Computed values

r2SCAN+rVV10 predicts that the (001) surface of VOF3 (space group P21/c) (ending in F over F, from the bulk band edges) has an ionization energy of 10.3 eV.
DFT-HSE06 predicts that the (001) surface of CuGa3As2Te2 (space group P-4m2) (ending in half a plane of Cu over Te, from the bulk band edges) has an ionization energy of 4.8 eV.
DFT-HSE06 gives the (110) surface of thortveitite-type Sc2Ge2O7 (space group C2/m) (ending in 2 O over Sc, from the bulk band edges) an ionization energy of 8.8 eV.
DFT-r2SCAN gives the orthorhombic CdAg2GeS4(110) surface (space group No. 33) (CdGeS2 termination above AgCdS, from the bulk band edges) an ionization energy of 6.2 eV.
DFT-HSE06 predicts that the 12R-CrNaCs2F6(11-20) surface (2 F termination above Cs2NaCrF2, from the bulk band edges) has an ionization energy of 7.6 eV.
DFT-HSE06 predicts that the cubic Hf3SiO8(100) surface (space group No. 215) (2 O termination above 2 Hf, from the bulk band edges) has an ionization energy of 8.8 eV.
DFT-HSE06 gives the (152) surface of CdZn4Se4S (space group Imm2) (ending in CdZn4Se4S over CdZn4Se4S, from the bulk band edges) an ionization energy of 6.4 eV.
r2SCAN+rVV10 gives the rhombohedral MgCa4Te5(0001) surface (space group No. 166) (half a layer of Mg termination above Te, from the bulk band edges) an ionization energy of 4.8 eV.
DFT-r2SCAN predicts that the tetragonal RuSrO4(101) surface (space group No. 88) (Sr termination above O, from the bulk band edges) has an ionization energy of 4.3 eV.
DFT-r2SCAN predicts that the orthorhombic bismuth metasilicate(310) surface (space group No. 36) (O termination above O, from the bulk band edges) has an ionization energy of 6.8 eV.
r2SCAN+rVV10 predicts that the triclinic InCs3P2(001) surface (space group No. 2) (Cs termination above Cs and P, from the bulk band edges) has an ionization energy of 1.9 eV.
r2SCAN+U predicts that the tetragonal GeVO4(110) surface (space group No. 109) (2 O termination above GeV, from the bulk band edges) has an ionization energy of 7.4 eV.
DFT-HSE06 predicts that the (010) surface of Ca2InRhO6 (space group P21/c) (ending in O over O, from the bulk band edges) has an ionization energy of 5.6 eV.
r2SCAN+U predicts that the (0001) surface plane of škáchaite (CaCoC2O6) (half a layer of Co termination above CO3, from the bulk band edges) has an ionization energy of 6.4 eV.
r2SCAN+rVV10 gives the monoclinic C16H14N2O4Pb(010) surface (space group No. 15) (2 H termination above 2 H and C2N2, from the bulk band edges) an ionization energy of 5.2 eV.
DFT-HSE06 predicts that the triclinic C8H8DyNO9(101) surface (space group No. 2) (O termination above O and H, from the bulk band edges) (remark: 4f levels left out) has an ionization energy of 6.5 eV.
r2SCAN+rVV10 predicts that the monoclinic ZrSeS2(001) surface (space group No. 11) (2 S termination above Zr, from the bulk band edges) has an ionization energy of 5.6 eV.
r2SCAN+rVV10 gives the CdI2-type magnesium iodide(10-10) surface (space group No. 164) (I termination above Mg, from the bulk band edges) an ionization energy of 7.0 eV.
DFT-HSE06 predicts that the orthorhombic AlZn2O2N(010) surface (space group No. 36) (AlN termination above Zn2O2, from the bulk band edges) has an ionization energy of 6.9 eV.
DFT-HSE06 gives the orthorhombic MgLa2O4(010) surface (space group No. 64) (O termination above La, from the bulk band edges) an ionization energy of 5.2 eV.
r2SCAN+U gives the tetragonal NiBa2F6(001) surface (space group No. 139) (half a layer of Ba termination above 2 F, from the bulk band edges) an ionization energy of 3.9 eV.
DFT-r2SCAN predicts that the fluorite plutonium dioxide(110) surface (PuO2 termination above PuO2, from the bulk band edges) has an ionization energy of 4.5 eV.
DFT-r2SCAN gives the B20 RuGe(111) surface (3 Ru termination above 3 Ge, from the bulk band edges) an ionization energy of 4.6 eV.
r2SCAN+U predicts that the triclinic Ni9CuO10(2-21) surface (space group No. 2) (Ni9CuO10 termination above Ni9CuO10, from the bulk band edges) has an ionization energy of 4.2 eV.
r2SCAN+U predicts that the orthorhombic V3SrO7(100) surface (space group No. 62) (2 O termination above O, from the bulk band edges) has an ionization energy of 5.2 eV.
DFT-HSE06 gives the orthorhombic lead selenide(131) surface (space group No. 63) (PbSe termination above PbSe, from the bulk band edges) an ionization energy of 5.0 eV.
DFT-HSE06 predicts that the triclinic calcium carbonate(001) surface (space group No. 2) (O termination above CaC, from the bulk band edges) has an ionization energy of 7.8 eV.
DFT-HSE06 predicts that the (001) surface of BaRuO4 (space group P21/c) (ending in half a plane of O over Ba, from the bulk band edges) has an ionization energy of 6.5 eV.
DFT-HSE06 gives the monoclinic Si2SeS3(20-1) surface (space group No. 8) (S termination above S and 2 Si, from the bulk band edges) an ionization energy of 6.8 eV.
DFT-r2SCAN predicts that the rhombohedral In4Ba3O9(01-12) surface (space group No. 155) (O termination above Ba, from the bulk band edges) has an ionization energy of 4.6 eV.
DFT-HSE06 gives the rhombohedral yttrium scandate(01-12) surface (space group No. 148) (O termination above O and Y, from the bulk band edges) an ionization energy of 6.1 eV.
r2SCAN+U gives the Ruddlesden-Popper Fe2Sr3O6(103) surface (O termination above Sr, from the bulk band edges) an ionization energy of 5.2 eV.